DFT results

We ran DFT (PBEsol) on Be2Sn2PAs3 (C2) (remark: doubtful) and found that its static dielectric constant ε_0 is 14.9.